First-principles data

## a Ge vacancy near the interface of GeO2 on Ge(001), 7.9 Å into the Ge from interface 1, at a site bonded to 4 Ge
DFT (r2SCAN) results
remark: one site in one model; shallow levels aren't counted
equilibrium trap charge state with EF at Ev of Ge: -1 e
thermodynamically stable charge state for EF at the Ge CBM: -2 e